Computed values

According to DFT-PBEsol, Gd-substituted wurtzite AlN (16.7% cation-site substitution) ((0001) film, 0% epitaxial strain, one Al$_{40}$Gd$_8$N$_{48}$ SQS supercell, single-domain state) (remark: not checked against measurements) has an e33 of 1.71 C/m², an e31 of -0.72 C/m², an e15 of -0.42 C/m² and an e$_{31}$,f of -1.43 C/m². According to r²SCAN+rVV10, a free-standing α-Al$_2$O$_3$(0001) thin film (corundum, R$\bar{3}$c, 8 cation layers) (indexed using lattice constants 4.8 × 4.8 × 13.0 Å, double-sided O adsorption as peroxo species, +1 O per face per lateral cell of 20 Å²) (remark: not checked against measurements) has an effective CN in cation plane 1, numbered from the surface inward and averaged over both faces of 4.8, an effective CN in cation plane 2, numbered from the surface inward and averaged over both faces of 5.9, an effective CN in cation plane 3, numbered from the surface inward and averaged over both faces of 5.8 and an effective CN in cation plane 4, numbered from the surface inward and averaged over both faces of 5.8. At the DFT-r2SCAN level, the 11 non-hydroxyl O atoms (those within 4 Å of the defect) at interstitial H (charge +1; as a hydroxyl; nearest metals Zn at 2.3 Å, Zn at 2.4 Å, Zn at 2.5 Å, Zn at 2.6 Å and Zn at 2.7 Å) in amorphous In-Zn oxide (In:Zn = 1:3) (remark: not checked against measurements; a learned potential made the glass; without the cell's charged background, about 0.2 eV higher per unit of positive charge) shows an average O 1s XPS binding-energy shift (initial-state approximation, referenced to the same atoms without the defect) of 0.19 eV. At the rev-vdW-DF2 level, an adatom of Ti on free-standing monolayer SnS (puckered) (remark: the same atoms are lower as another defect; depends on the cell's size; not checked against measurements) shows a binding energy of the free neutral atom to the sheet (positive if bound) of 3.15 eV. According to RPBE//rev-vdW-DF2, the surface reaction CpAl(N(CH$_3$)$_2$)2(ads) → Al(N(CH$_3$)$_2$)2(ads) + Cp(ads) on Al/Sc-terminated Al$_3$Sc(111) has an activation barrier relative to the adsorbed reactant of 0.09 eV and a transition-state energy relative to the gas-phase reactant of -0.05 eV. At the DFT-r2SCAN level, an O atom (bonded to 1 Ga and 3 Zn; 3.41 Å from the defect) at interstitial H (charge +1; as a hydroxyl; nearest metals Zn at 2.3 Å, Ga at 2.4 Å, Zn at 2.8 Å, In at 3.0 Å and Ga at 3.1 Å) in amorphous-phase InGaZnO$_4$ (remark: not checked against measurements; a learned potential made the glass; the structure isn't a minimum in HSE06; includes a lasting rearrangement of the glass; without the cell's charged background, about 0.2 eV higher per unit of positive charge; with the core hole its sign may differ) shows an initial-state contribution to the O 1s binding energy shift from the average over O atoms in the defect-free film of 0.38 eV and a defect-induced initial-state shift in the O 1s binding energy of the same atom of 0.13 eV. At the r²SCAN+rVV10//rev-vdW-DF2 level, Ru(chd)(CO)3 adsorbed on Al-terminated RuAl(100) (chd: 1,3-cyclohexadiene) (remark: the same calculation in rev-vdW-DF2 missed its lab check; an adsorbed state has a lower form, perhaps behind a barrier) shows an E$_{ad}$ (negative = bound) of -1.18 eV and a formation energy taking Ru(s), CH$_4$(g), H$_2$O(g) and H$_2$(g) as the reference states of 12.41 eV. According to r²SCAN + T-matrix and Boltzmann transport, Si$_{As}$ in cubic boron monoarsenide (1×10²⁰ cm⁻³ of defects in the -1 charge state, neglecting phonon-carrier scattering) (remark: this method missed its lab check on dopants that give free carriers) has an average rate of phonon scattering by defects at 1.5 THz of 0.082 ns⁻¹, an average rate of phonon scattering by defects at 2 THz of 0.25 ns⁻¹, an average rate of phonon scattering by defects at 3 THz of 1.3 ns⁻¹, an average rate of phonon scattering by defects at 4 THz of 4.9 ns⁻¹, an average rate of phonon scattering by defects at 6 THz of 36 ns⁻¹ and an average rate of phonon scattering by defects at 8 THz of 53 ns⁻¹. According to DFT-r2SCAN, the (31$\bar{4}$2) twin in hcp Os has a radius of the largest empty sphere, measured to the nearest atom center of 2.22 Å. According to DFT-PBEsol, B on Si's site next to a vacancy of Si in C54 TiSi2 (space group Fddd) (in the lowest form on its migration path) (remark: a rival form or path lies close; not checked against measurements) has a defect relaxation volume of -5.7 Å^3. According to r²SCAN+rVV10 with HSE06 band edges, Hf on Ge's site in Ge4Se3S (space group P-1) (an ordered alloy, on the 2i site with 1 S + 2 Se neighbours at a mean 2.53 Å, with the pure elements as reservoirs) (remark: a lower state may be missing; not checked against measurements) has a formation energy with the Fermi level at midgap of -1.00 eV and a defect charge state q (E$_F$ at midgap) of 1 e. According to r²SCAN-D4/SMD//B3LYP-D4, the aqueous oxidation of the Ge-S bond of GeH2(OH)-SGeH3 (a cluster model of GeS2) by Br2 (3 further explicit waters, etchant at 1 mol/L, multistep oxidation) (remark: this method missed its lab check; the vibrations don't confirm a saddle) has a Gibbs energy of the second transition state relative to the separated reactants (Ge-O forms and Ge-S breaks, 25 °C) of -4.6 kJ/mol. According to HSE06-D3(BJ)//r²SCAN+rVV10, the reaction Hf(NMe2)4 → Hf(NMe2)3* + NMe2* (Hf(NMe2)4 = tetrakis(dimethylamido)hafnium) at a full inhibitor layer of acetic acid (bound by AcOH + OH* → C2H3O2* + H2O; 4.1 per nm²), less one molecule per cell, on amorphous MoO$_3$ slab with a surface OH density of 4.1 per nm², modeling the native oxide on molybdenum (A = 1.46 nm² per cell) (remark: not checked against measurements; a structure isn't fully relaxed; from a constrained structure, not a true saddle; one patch of a glass that a learned potential made; the reference layer relaxed to a lower form) has a TS energy relative to separated reactants of -1.37 eV and a change in transition-state energy due to the inhibitor (inhibited − uninhibited, most favorable site on each) of -0.56 eV. According to r²SCAN+rVV10//rev-vdW-DF2, the CCCHCHCHCHCHO + O → CCCHCHCHCHCO + OH reaction with all species adsorbed on Cu(111) (remark: the same calculation in rev-vdW-DF2 missed its lab check) has an activation energy relative to the separately adsorbed reactants of 1.41 eV. At the HSE06 + Boltzmann transport with a constant mean free path level, YAuGe (space group P63mc) (r2SCAN structure) (remark: the same calculation in r2SCAN missed its lab check; its Fermi surface is small, so slight doping could change this greatly; the mean Hall coefficient's sign depends on the scattering that is assumed; so anisotropic that a polycrystal's value can lie far from the mean) shows a weak-field ordinary Hall coefficient at 295 K with the magnetic field along the a axis of -94.3 ×10⁻¹⁰ m³/C, an ordinary weak-field Hall coefficient at 295 K with the field along the c axis (negative for electron-like carriers) of 27.1 ×10⁻¹⁰ m³/C and an orientationally averaged weak-field ordinary Hall coefficient at 295 K of -53.8 ×10⁻¹⁰ m³/C. At the r²SCAN + Boltzmann transport with a constant mean free path level, intermetallic YGa$_6$ (space group P4/nbm) (geometry optimized at the r²SCAN level) (remark: this method missed its lab check; the bands' parts of the mean Hall coefficient nearly cancel, so unequal scattering could change even its sign; so anisotropic that a polycrystal's value can lie far from the mean) shows an apparent charge-carrier density from the modulus of the mean Hall constant at 295 K of 1.87 ×10²² cm⁻³ and a μ$_H$(295 K) per nm of mean free path of 1.29 cm²/(V s). According to transition-state theory on ωB97M(2)//PBE0-D3(BJ), the gas-phase reaction Cd(OEt)2 → CdH(OEt) + MeCHO (remark: not checked against measurements) has a common logarithm of the unimolecular rate coefficient in the high-pressure limit (s⁻¹), 200 °C of -2.5, a common logarithm of the unimolecular rate coefficient in the high-pressure limit (s⁻¹), 300 °C of 0.2 and a common logarithm of the unimolecular rate coefficient in the high-pressure limit (s⁻¹), 400 °C of 2.2. At the RPBE on rescaled r²SCAN geometries level, C migration by the interstitial mechanism in TiAl3 (space group I4/mmm) (remark: not checked against measurements) shows a diffusion barrier in the (001) plane without zero-point correction of 2.02 eV and a ZPE-corrected (001) in-plane migration barrier (ZPE from r2SCAN) of 1.98 eV. According to a collision-limit estimate on PBE0-D3(BJ), the gas-phase reaction Te(OiPr)2 → Te(OiPr) + OiPr (remark: not checked against measurements) has an upper bound on log10(k∞/s⁻¹) at 200 °C of -5.1, an upper bound on log10(k∞/s⁻¹) at 300 °C of -0.7 and an upper bound on log10(k∞/s⁻¹) at 400 °C of 2.5. According to ωB97X-D3(BJ), the transition state of the gas-phase ligand exchange SiH3N(CH3)2 + Al(C2H5)3 → SiH2(CH2CH3)(N(CH3)2) + AlH(C2H5)2 (on the singlet potential energy surface) has a length of the forming Al–H bond of 1.69 Å and an Al–H Mayer bond order (forming bond) of 0.42. At the DFT-r2SCAN level, As$_{N}$ in aluminium nitride (charge 0, atom: As with 4 Al at 2.23 to 2.27 Å, part of the defect) shows a ground-state Bader charge of As of -2.20 e. According to CCSD(T)//ωB97X-D3(BJ), gas-phase GeH$_3$Br fragmenting into GeH$_2$Br and atomic hydrogen (remark: not checked against measurements) has a BDE at 0 K of 3.52 eV. According to LAK on r²SCAN geometries, an O atom (bonded to 3 In; to 2 In and 2 Zn without the defect; 3.49 Å from the defect) at interstitial H (charge -1; as a hydroxyl; nearest metals Zn at 2.3 Å, Zn at 2.3 Å, Zn at 2.5 Å, In at 2.6 Å and Ga at 2.7 Å) in amorphous In-Ga-Zn oxide (In:Ga:Zn = 5:1:6) (remark: such values missed their lab check; a learned potential made the glass; it may ionize in a larger cell; metals trap two of the electrons, and in HSE06 such forms are almost never as stable as charge +1; includes a lasting rearrangement of the glass) has an oxygen-17 quadrupolar coupling C_Q of 3.72 MHz. At the ωB97X-D3(BJ) level, gaseous MoCl3(OEt)⁻ (quartet, anion of: trichloro(ethoxo)molybdenum) shows a zero-point energy E$_{ZP}$ of 2.005 eV.